Au1 Ca2 N1 (Cmcm), neutral point defect Vac(N), N-rich by r2SCAN+rVV10 -> formation energy E_f 1.48 eV
Ba2InPaO6 (R-3), K on Ba's site by the study of a defect (r2SCAN, against HSE06's band edges) -> defect formation energy at mid-gap under the most favorable growth conditions -0.71 eV
2H-WTe2 by r2SCAN -> heat of formation -0.09 eV per atom [lab value: WTe2 (Pmn21): formation enthalpy = -38 kJ/mol (single crystal, 298.15 K, fluorine combustion calorimetry)]
Cu1 N2 O6 (P21/c) by r2SCAN+U+rVV10 -> compression modulus 33 GPa
Ir1 Pt3 Si2 (P-4m2) by PBEsol -> net magnetic moment μ 0.00 μB per atom
Ni9O10 (P-1) by r2SCAN+U -> max. atomic moment 1.66 Bohr magnetons, magnetization 0.00 T, lowest energy among non-FM spin configurations, referenced to FM -69 meV per magnetic atom
Sc5 Te8 (C2/m) by r2SCAN+rVV10 -> shear modulus 20 GPa, modulus of elasticity in tension 50 GPa
WIrAl (F-43m), (111) surface by r2SCAN -> surface energy σ 2.36 J m⁻²
double perovskite Ba2ScSbO6 by r2SCAN -> donor level depth EC − ED (hydrogenic model) 28.28 meV, effective donor Bohr radius aD 12.4 Å, total (electronic + ionic) dielectric constant ε0 for screening of a point charge 20.2
Ge1 Ru2 Zr1 (210) surface (Fm-3m) by r2SCAN+rVV10 -> surface energy σ 2.73 J m⁻²
B1 Br12 Cl3 F4 Ga1 Rb15 (R3m) by r2SCAN+rVV10 -> shear modulus 7 GPa, modulus of elasticity in tension 19 GPa
Cd2 Hg2 S3 Te1 (Cmm2) by r2SCAN+rVV10 -> V/N 27.5 Å^3/atom